First-principles data

1. Re at the Cu/TaN coincidence phase boundary, (111) plane of Cu against the N-terminated (0001) plane of WC-type TaN, solute occupying the most compressed Cu site, one per 0.66 nm², surface cells matched 4:3, rotated by 30°, TaN strained -0.6% and -0.6%: r2SCAN (remark: not checked against measurements; an idealized interface, with no sites tried inside the TaN) impurity segregation energy with respect to the substitutional position in bulk Cu (negative = attractive) 0.44 eV
2. corundum (Al2O3), zinc–carbon defect pair (Zn_Al–C_Al), charge +2, spin 1, about C1 symmetry, nucleus: Zn with 5 O at 1.92 to 2.12 Å, part of the defect, 1.96 Å from the atom with the most spin: r²SCAN on HSE06 geometries (remark: the isotropic part lacks core polarization) ⁶⁷Zn Fermi contact parameter a -11.9 MHz, ⁶⁷Zn anisotropic hyperfine constant b (A∥ = a + 2b) 3.29 MHz
3. aqueous-phase conversion of [La(C6H4O2)(H2O)6]⁺ to [La(C6H4O2)(OH)(H2O)4] with release of H2O and H⁺, ligand, in any protonation state: catecholate: ωB97M-V/SMD//B3LYP-D4 with 12 explicit outer waters (remark: this method missed its lab check; the method's mean absolute error on like measurements is 1.6 log units) ionisation constant pKa at 25 °C 12.3, standard free energy of reaction (ΔG°_r, 25 °C) 70.5 kJ/mol
4. first TS on the Si–O cleavage pathway for water attack on the SiO2 model cluster Si(OH)F2-OSiH3 in aqueous solution, 1 further explicit water, in pure water, associative path; at this point: Si-O forms: B3LYP-D4/C-PCM Si–O distance to the leaving group 1.614 angstrom, abs(ν_imag) 155 cm⁻¹, interatomic distance r(Si-O) for the developing bond 2.274 angstrom, angle between the forming bond and the leaving-group bond 81 deg
5. reaction of MoO2BrF with HF to form MoO2F2 and HBr in the gas phase: r²SCAN-D4//ωB97X-D3(BJ) (remark: the same calculation in ωB97M-V missed its lab check on transition metals' reaction enthalpies) reaction enthalpy ΔHr (298 K) -1.2 kJ/mol
6. monoclinic HfO2 (space group P21/c), Lu on Hf's site next to Si on Hf's site, in its lowest form at each charge: r2SCAN (remark: not checked against measurements) relaxation volume ΔV_rel of the -1 charge state, Fermi energy at the valence band edge 6.6 Å³, relaxation volume in charge state -1 with the Fermi level at the conduction band minimum 5.8 Å³, sensitivity of the defect formation energy to biaxial tensile strain in the (001) plane, charge state -1, electron chemical potential at the VBM -29 meV/%, strain coefficient of the formation energy for uniaxial stress along [100], tension positive, charge state q = -1, EF = VBM -121 meV/%
7. SiH2OCH3 adsorbed on Si-terminated HfSi(210) (axes b < c < a): rev-vdW-DF2 (remark: this method missed its lab check) E_form using CH4, H2O, SiH4 and H2 gases as references -1.03 eV
8. Ni(CO)4_ad → Ni(CO)3_ad + CO_ad on H-precovered NiSi2(111) (Si-term., 5.2 H_ad/nm²), lateral cell area: 1.15 nm²: optB88-vdW//rev-vdW-DF2 (remark: the same calculation in rev-vdW-DF2 missed its lab check on clean surfaces' barriers; an adsorbed state may be short-lived) reaction barrier measured from the adsorbed reactant 0.47 eV
9. Sn-doped tetragonal ZrO2 (P42/nmc) with 6.25% of the cation sites substituted, coherent with the (001) plane of the polar phase at -2% biaxial strain, in its own most stable orientation, one SQS supercell (Zr30Sn2O64): HSE06 on r²SCAN+rVV10 geometries (remark: not checked against measurements) theoretical band gap Eg (counting any defect levels) 5.7 eV
10. bilayer of a-Al2O3 on top of a-SiO2, O atom (bonded to 4 Al at 1.82 to 2.04 Å; 4.3 Å from the defect's centre; 5.4 Å into the amorphous Al2O3 from the interface) at an O vacancy (charge +2; 3.7 Å into the amorphous Al2O3 from the interface) in a stack: r²SCAN ΔSCF on HSE06 geometries (remark: atoms' shifts narrowly missed their lab check; one small model of the interface; includes a wider rearrangement of the stack) O 1s binding energy shift with respect to the same atom without the defect 1.38 eV
11. reaction SiI3OC(CH3)(CHC(CH3)(O))* → SiI2OC(CH3)(CHC(CH3)(O))* + I* at the Ni/Si-terminated NiSi(010) surface, with lattice constants b < a < c: harmonic transition-state theory on optB88-vdW//rev-vdW-DF2 (remark: the same calculation in rev-vdW-DF2 missed its lab check on barriers; a lower, chelated state may have been missed; the barrier may be too low, as DFT didn't follow the whole path; it probably has a faster way to split) log10(k1/s⁻¹), forward step, T = 200 °C 9.8, log10(k1/s⁻¹), forward step, T = 300 °C 10.4, log10(k1/s⁻¹), forward step, T = 400 °C 10.8
12. argutite (GeO2), nickel at the germanium position (Ni_Ge), charge -2, spin 1, about D2h symmetry, nucleus: Ge with 6 O at 1.81 to 1.96 Å, 3.39 Å from the atom with the most spin, mean of 4 alike: PBEsol on HSE06 geometries (remark: the isotropic part lacks core polarization) isotropic component of the germanium-73 hyperfine tensor -1.27 MHz, ⁷³Ge axial hyperfine parameter b (defined by A∥ = a + 2b) -0.12 MHz
13. bare Ir(111) surface, ordered monolayer of the alkyne C8H6 (R-C≡CH → RCC* + ½ H2, R = phenyl), Γ = 5.24 molecules nm⁻², 2/cell: rev-vdW-DF2 (remark: not checked against measurements; a thicker slab probably binds a little more strongly) ΔE_rxn per molecule (vs uncoated surface + gas, negative if favourable) -1.80 eV, ΔE_rxn per unit area (vs uncoated surface + gas, negative if exothermic) -9.5 eV/nm²
14. amorphous In-Ga-Zn-O (In:Ga:Zn = 2:1:2), Ga atom (bonded to 4 O; 3.39 Å from the defect) at an O vacancy holding one H (charge +1; as H on metal; the missing O was bonded to 2 Ga and 1 Zn; nearest metals Ga at 1.7 Å, Zn at 2.1 Å, Ga at 2.8 Å, Zn at 2.9 Å and In at 3.4 Å): HSE06 on r²SCAN geometries (remark: such values missed their lab check; a learned potential made the glass; includes a lasting rearrangement of the glass) C_Q(⁷¹Ga) -17.2 MHz
15. cubic Y2O3 (space group Ia-3), interstitial H next to interstitial H, charge +1, spin 1/2, about C1 symmetry, nucleus: O with 4 Y at 2.26 to 2.32 Å and 1 H at 2.43 Å, 2.43 Å from the atom with the most spin: HSE06 (remark: this charge is never the stable one) l = 1 component of the spin population in the atom's PAW sphere 0.060 electrons
16. 4H-SiC (space group P63mc), silicon–scandium defect pair (Si_C–Sc_Si), 4H polytype, charge +3, on the Si site with 4 C at 1.88 to 1.89 Å and the C site with 4 Si at 1.89 Å, atom: Sc with 6 Si at 2.30 to 2.82 Å and 4 C at 2.36 to 2.69 Å, part of the defect: HSE06 ΔSCF on r²SCAN geometries (remark: such values missed their lab check, which had only other elements) Sc 2p core-level shift with respect to Sc_Si in the -1 charge state 1.66 eV
17. an extra In atom in amorphous Ir45Ta55, relaxed from the largest voids, mean over sites: r2SCAN (remark: this method missed its lab check; a learned potential made the glass; single hops understate the barrier to diffusion) energy barrier of the most facile single hop 1.65 eV
18. indium gallium oxide (amorphous, 1 In per 1 Ga), O atom (bonded to 3 In at 2.04 to 2.15 Å), quenched sample no. 6, free of defects: r2SCAN (remark: such values missed their lab check; a learned potential made the glass) C_Q(¹⁷O) 3.19 MHz, ηQ 0.70
19. GaP, magnesium–cadmium defect pair (Mg_Ga–Cd_Ga), charge -1, spin 1/2, about Cs symmetry, nucleus: P with 3 Ga at 2.33 to 2.35 Å and 1 Cd at 2.52 Å, 3.92 Å from the atom with the most spin: HSE06 (remark: the isotropic part lacks core polarization) ³¹P isotropic hyperfine interaction a_iso 74.0 MHz, ³¹P dipolar HFC A_dip (A∥ = A_iso + 2A_dip) 56.0 MHz
20. N on O's site near the interface of amorphous Al2O3 on amorphous In3GaZn2O8, 6.9 Å into the amorphous In3GaZn2O8 from interface 1, at a site bonded to 1 Ga + 1 In + 2 Zn: HISS (remark: one site in one model; a metastable level in HSE06; the same calculation in HSE06 missed its lab check) ε(0/-1) − E_VBM, a-In3GaZn2O8 1.60 eV
21. Ta-doped InGaZnO4 (R3m, 4% of In sites, 4.9×10²⁰ cm⁻³), crystalline, separate Ga and Zn layers, periodic dopants (q = 0), undoped r2SCAN cell, w/o SOC: LAK on r²SCAN geometries (remark: not checked against measurements) number of conduction electrons per impurity atom 2
22. ordered Ga0.5Al0.5Sb (space group P-4m2), silicon at the antimony position (Si_Sb), ordered phase of the alloy: HSE06 (remark: not checked against measurements) max. stable charge state q 0.00 e, lowest stable defect charge state -1 e
23. clean hexagonal La2O3(0001) surface after substitution of 1.7 O nm⁻² by 2 Cl each, removal of one surface atom as LaCl3(g), A = 1.20 nm² per surface cell: rev-vdW-DF2//r²SCAN+rVV10 (remark: not checked against measurements; an upper bound) energy required for removal at the least strongly held site found, any ligands being taken from the surface 6.68 eV
24. AlSb (F-43m) with Ge on 6.25% of the Al sites (1.1×10²¹ cm⁻³), periodic array of neutral dopants, at the undoped r2SCAN+rVV10 lattice, no spin-orbit coupling: LAK on r²SCAN geometries (remark: not checked against measurements) EV(doped) − EV(undoped) with the host cores aligned -0.033 eV, remaining spectral weight at the top of the valence band 99 %, Ge character at the top of the valence band 1.3 %, exchange splitting of the valence band maximum (minority minus majority spin) 0.025 eV
25. OH-terminated a-SiO2, 4.1 OH/nm², etch step (*O)2Si(OH)2 + HF(g) + NH3(g) → (*O)SiF(OH)2 + *OH + NH3(g) (HF breaking the Si-O back bond, with NH3 as the proton's relay), four-coordinate silicon site, initial bond distances to oxygen 1.60, 1.63, 1.64 and 1.64 Å, 1.45 nm² cell: RPBE//r²SCAN+rVV10 (remark: r2SCAN+rVV10 missed its lab check on barriers; a higher saddle may lie on the way; one patch of a glass that a learned potential made; one site of one small amorphous model; the saddle covers only a later part of the step; the saddle covers only part of the step; the surface is metastable, as it has a lower form) transition-state energy relative to the adsorbed products 0.24 eV
26. ZnTe (F-43m) with Ga on 1.56% of the Zn sites (2.8×10²⁰ cm⁻³), periodic array of neutral dopants, at the undoped r2SCAN+rVV10 lattice, no spin-orbit coupling: TASK on r²SCAN geometries (remark: not checked against measurements; other states lie between the host-like edges) theoretical change in Eg with doping (host-like valence edge to host-like conduction edge) 0.037 eV
27. indium gallium oxide (amorphous, 1 In per 2 Ga), Ga atom (neighbours O at 1.83, 1.84, 1.85 and 1.89 Å; nearest metal Ga at 3.03 Å; 5.36 Å from the defect) at an O vacancy holding one H (charge 0; as H on metal; the missing O was bonded to 1 In and 3 Ga; nearest metals Ga at 1.4 Å, Ga at 2.2 Å, In at 2.3 Å, Ga at 2.7 Å and Ga at 3.3 Å): HSE06 on r²SCAN geometries (remark: a learned potential made the glass; it may ionize in a larger cell; this form is never the stable one in HSE06) site-projected s spin magnetisation (PAW sphere) 0.005 electrons, p contribution to the atom's net spin in its projector augmented-wave (PAW) sphere 0.004 electrons, d spin density integrated over the atom's PAW sphere 0.001 electrons
28. reaction AlCpI2* → AlCpI* + I* on Al/Co-terminated CoAl(110): harmonic transition-state theory on RPBE//rev-vdW-DF2 (remark: a bond is so stretched that an adsorbate may be little more than its pieces; an adsorbate's ring lies on the surface, and has nearly left its metal; close to its periodic image, so may depend on the cell's size) log10(k1/s⁻¹), forward step, T = 200 °C 8.7, log10(k1/s⁻¹), forward step, T = 300 °C 9.4, log10(k1/s⁻¹), forward step, T = 400 °C 9.8
29. reactant complex of the gas-phase protolysis WH2Cp2 + CH3C(O)OH → WH(CH3C(O)O)Cp2 + H2, S = 0: ωB97X-D3(BJ) hydrogen–hydrogen distance for the bond formed by the reaction 1.79 angstrom, H–H Mayer bond order (bond formed in the reaction) 0.00
30. formation of 2 NH2* from N2H4* on Mo(110) at a precoverage of 3.6 PF3 nm⁻², lateral cell area: 1.12 nm²: r²SCAN+rVV10//rev-vdW-DF2 (remark: not checked against measurements) ΔE_rxn (species adsorbed separately) -2.26 eV
31. perovskite SrTiO3/BaZrO3 (111) superlattice, alternating 1 and 1 cation layers, stress-free, space group P1, pseudocubic axes with a ≤ b ≤ c: LDA (remark: the same calculation in PBEsol on the r2SCAN+rVV10 structure missed its lab check; its symmetry isn't settled) aa component of the electronic dielectric tensor 5.50, ε∞ along b 5.50, high-frequency dielectric constant along c 5.55
32. bare InP(110) surface, etch step SF4(g) → 2 F (each on 1 In) + SF2 (on 1 P) (SF4 breaking its S-F bond), A = 1.47 nm² per surface cell: transition-state theory on RPBE//r²SCAN+rVV10 (remark: not checked against measurements; the saddle may be that of another motion) log10 of the reaction rate per free site (s⁻¹) from the gas at 1 Torr and 250 °C -1.2, log10 of the reaction rate per free site (s⁻¹) from the gas at 1 Torr and 600 °C -0.2, log10 of the rate constant of crossing the barrier in s⁻¹ from the start of the path, 25 °C 8.2